First-principles data

With B3LYP-D4/C-PCM with 12 explicit outer waters, we obtain for [Fe(HCO3)(OH)(H2O)4]+ (solvent: water) (octahedral, sextet, ligand bound by 1 O, protonated at O; ligand, in any protonation state: carbonate) a dav(Fe–O_ligand) of 1.998 Å, a mean Fe–OH bond distance of 1.902 Å, a ⟨r(Fe–OH2)⟩ of 2.107 Å, a no. of H-bonds donated to outer H₂O of 8 and a number of H-bonds accepted from outer-shell waters of 5.